According to vdW-DF2, SiH2Cl2 adsorbate on a clean TiN(100) substrate (intact molecule, surface coverage 0.86 nm^-2) (remark: at best metastable, as a reacted form is lower in r2SCAN+rVV10) has a shortest Si-N bond length between adsorbate and surface of 1.75 Å.